First-principles data

At the DFT (r2SCAN) level, CaLaInSn [F-43m, no. 216] shows an energy of formation of -0.66 eV per atom.
At the DFT (r2SCAN) level, Ti2Rh6B [Fm-3m, no. 225] shows an energy of formation of -0.73 eV per atom.
According to DFT (r2SCAN), BaCaAu2Ga2 [P-3m1, no. 164] has an energy of formation of -0.71 eV per atom.
At the r2SCAN+U+rVV10 level, PbInVCl6 [P312, no. 149] shows an energy of formation of -1.28 eV per atom.
At the DFT (r2SCAN) level, Pd5AgBi2 [I4/mmm] shows an energy of formation of -0.15 eV per atom.
At the r2SCAN+U+rVV10 level, In2VBr6 [R3, no. 146] shows an energy of formation of -0.97 eV per atom.
In experiments on Mg3N2 (α, Ia-3), the formation enthalpy is -461.1 kJ/mol (298 K). According to DFT (r2SCAN), Mg3N2 (magnesium nitride) [P6_3/mmc, no. 194] has an energy of formation of -0.85 eV per atom.
At the DFT (r2SCAN) level, Ho5Tc2O12 [C2/m, no. 12] shows an energy of formation of -3.23 eV per atom.
At the DFT (r2SCAN) level, Ca4AuSn8 [Pmm2, no. 25] shows an energy of formation of -0.45 eV per atom.
At the r2SCAN+rVV10 level, FrH (francium hydride) [Pm-3m, no. 221] shows an energy of formation of -0.22 eV per atom.
According to DFT (r2SCAN), SrCoNiGe2 [I-4m2] has an energy of formation of -0.45 eV per atom.
According to DFT (r2SCAN), HfV3Ga2N2 [P3m1] has an energy of formation of -0.90 eV per atom.
At the DFT (r2SCAN) level, Pd4InSb [Pnma, no. 62] shows an energy of formation of -0.48 eV per atom.
According to DFT (r2SCAN), TaSbO4 [Cmc2_1, no. 36] has an energy of formation of -2.37 eV per atom.
According to DFT (r2SCAN), LuRh3C [Pm-3m, no. 221] has an energy of formation of -0.58 eV per atom.
At the DFT (r2SCAN) level, AgIrS2 [P2/c] shows an energy of formation of -0.36 eV per atom.